compound & space group & case & theory & remark & result \\
\hline
β-Si3N4 & P63/m & C on N's site next to P on Si's site, in its lowest form at each charge & HSE06 hybrid DFT & the supercell may bias an open shell's anisotropy; not checked against measurements & ΔE^f (q = +1, E_F = E_v, hydrostatic, ΔV/V_0 = -1.5%) 20 meV; ΔE^f (q = +1, E_F = E_v, hydrostatic, ΔV/V_0 = +1.5%) -21 meV; formation energy at -2% (001) biaxial strain relative to the unstrained crystal, charge state +1, Fermi level at the valence band maximum 235 meV; formation energy at +2% (001) biaxial strain relative to the unstrained crystal, charge state +1, Fermi level at the valence band maximum -247 meV; formation energy at -1% strain under [100] uniaxial stress relative to the unstrained crystal, charge state +1, energetically most favourable orientation, Fermi level at the valence band maximum 28 meV; formation energy at +1% strain under [100] uniaxial stress relative to the unstrained crystal, charge state +1, energetically most favourable orientation, Fermi level at the valence band maximum -48 meV \\
low quartz (SiO2) & - & nearest-neighbor N_{O}–Ga_{Si} pair, charge -1, spin 1/2, about C1 symmetry, nucleus: Ga with 3 O at 1.81 Å and 1 N at 1.87 Å, part of the defect, 1.87 Å from the atom with the most spin & HSE06 hybrid DFT & the isotropic part lacks core polarization & ⁶⁹Ga A-tensor eigenvalue of least magnitude -119 MHz; intermediate-magnitude principal value of the ⁶⁹Ga hyperfine tensor -130 MHz; largest-magnitude principal value of the ⁶⁹Ga hyperfine tensor -132 MHz \\
CH3CCH(a) → CH3CC(a) + H(a) on the Mo(321) facet & - & - & harmonic transition-state theory on r2SCAN+rVV10//rev-vdW-DF2 & the same calculation in rev-vdW-DF2 missed its lab check on barriers & base-10 logarithm of the forward reaction rate constant in s⁻¹ at 200 °C 7.0; base-10 logarithm of the forward reaction rate constant in s⁻¹ at 300 °C 8.1; base-10 logarithm of the forward reaction rate constant in s⁻¹ at 400 °C 8.8; 300 °C reverse rate constant per site at unit coverages, log10(k/s⁻¹) 3.3; log10 of the reactive sticking coefficient at 300 °C 0.0 \\
amorphous InGaZnO4 of low density (4.75 g/cm³) & - & In atom (neighbours O at 2.08, 2.10, 2.11, 2.12 and 2.27 Å; nearest metal Zn at 3.00 Å), defect-free, quenched sample 8 & HSE06 ΔSCF on r2SCAN geometries & not checked against measurements; a learned potential made the glass & In 3d core-level binding energy shift relative to the In average in the defect-free film -0.12 eV \\
m-HfO2 & - & nearest-neighbor Mg_{Hf}–F_{O} pair, charge -1, on the O site with 3 Hf at 2.04 to 2.14 Å, atom: F with 2 Hf at 2.13 to 2.23 Å, 1 Mg at 2.19 Å and 4 O at 2.54 to 2.77 Å, part of the defect & r2SCAN ΔSCF & such values missed their lab check, which had only other elements & F 1s XPS chemical shift vs. F on the O site (q = +1) -1.01 eV; initial-state component of the F 1s XPS chemical shift, referenced to fluorine substituting for oxygen in the +1 charge state -1.05 eV; final-state contribution to the F 1s core-level shift relative to F on the O site in charge state +1 0.04 eV \\
clean Ru(0001) surface & - & reaction Hf(NMe2)4 → C8H23HfN4* + H* (by C-H scission; Hf(NMe2)4 = tetrakis(dimethylamido)hafnium) at a full inhibitor layer of bis(dimethylamino)dimethylsilane (bound by SiMe2(NMe2)2 → SiC6H17N2* + ½ H2; 1.9 per nm²), less one molecule per cell,, cell footprint 1.57 nm² & r2SCAN+rVV10 & not checked against measurements & adsorbed-product state energy with respect to the isolated reactants -1.76 eV \\
otherwise clean Si(001)-2×1 & - & reaction SiH3* → SiH2* + H* (decomposition of an adsorbed fragment; the group's H moves to a surface Si atom that is bonded to its site, and its Si atom bonds to a surface Si atom that is bonded to its site) at neighbouring atoms of two dimers in one row (Si-SiH3 and Si-H), 2.36 nm² cell & transition-state theory on HSE06-D3(BJ)//r2SCAN+rVV10 & r2SCAN+rVV10 missed its lab check on barriers; a state with two lone dangling bonds may have a lower, spin-polarized form & log10 k (k in s⁻¹) at 400 °C 7.5; log10 k (k in s⁻¹) at 600 °C 8.5; log10 k (k in s⁻¹) at 800 °C 9.2; log10 k (k in s⁻¹) at 1000 °C 9.6 \\
4H-SiC & - & Cl_{C} defect, 4H polytype, charge +2, spin 1/2, on the hexagonal site of C, about Cs symmetry, nucleus: Cl with 4 Si at 2.26 to 2.50 Å, part of the defect, 2.5 Å from the atom with the most spin & HSE06 hybrid DFT & - & ³⁵Cl nuclear quadrupole coupling constant e²qQ/h 13.4 MHz; quadrupolar asymmetry parameter η_Q 0.11; integrated spin magnetization in the atom's Voronoi volume 0.020 electrons; l = 0 projected spin population in the atom's PAW sphere 0.007 electrons; p contribution to the site's PAW-sphere spin magnetisation 0.005 electrons; integrated d spin density inside the atomic PAW sphere 0.002 electrons \\
TiN(111)/orthorhombic Hf0.5Zr0.5O2/TiN(111) stack with 5.6 additional O atoms per nm² & - & O atom (bonded to 3 Ti at 2.03 to 2.64 Å and 2 Hf at 2.14 to 2.27 Å; 2.3 Å from the defect's centre; 1.5 Å into the orthorhombic Hf0.5Zr0.5O2 from the electrode's outer plane that the polarization points towards) at F on O's site (2.0 Å into the orthorhombic Hf0.5Zr0.5O2 from the electrode's outer plane that the polarization points towards) in a stack & LAK ΔSCF on r2SCAN geometries & atoms' shifts narrowly missed their lab check; one small model of the interface; the oxide has a head-to-head domain wall; the shift's zero is unsure by a few tenths of an eV & core-level O 1s binding-energy shift (relative to the mean line 3 to 5.5 Å from the metal in the orthorhombic Hf0.5Zr0.5O2 without the defect) -0.46 eV \\